| crystal | case | theory | remark | vertical level above valence band of bixbyite In2O3 (charge 0 to +1) [eV] | reorganisation energy released in charge state +1 after vertical charge transition from 0 [eV] | configuration-coordinate difference ΔQ between the +1 and 0 charge states [amu^½ Å] |
|---|---|---|---|---|---|---|
| near-interface hydrogen interstitial in a-Al2O3/bixbyite-In2O3(001) | 0.9 Å into the bixbyite In2O3 from interface 1, bonded to 1 O at charge +1, bonded to 1 Al + 1 In at charge -1 | HSE06 | one site in one model; one charge is only metastable; includes a wider rearrangement of the stack; its depth differs with its charge; this method missed its lab check; includes rebonding | 0.39 | 5.92 | 17.1 |